When YZr3Al8 (space group No. 160) is calculated with r2SCAN, the average volume per atom is 18.2 A^3/atom.